Computed values

Zr-In compound Zr₅In₃ (space group P6₃/mcm), V_Zr⁰ center (8-fold site), 32-atom cell by r2SCAN -> average outward relaxation of the first-neighbor shell around the defect -0.116 Å, maximum host-atom displacement 0.138 Å
ordered Sr₀.₅Ca₁.₅Zn (space group P4mm), V_Ca⁰ center (13-fold site), 24-atom cell by r2SCAN -> average outward relaxation of the first-neighbor shell around the defect -0.035 Å, maximum host-atom displacement 2.011 Å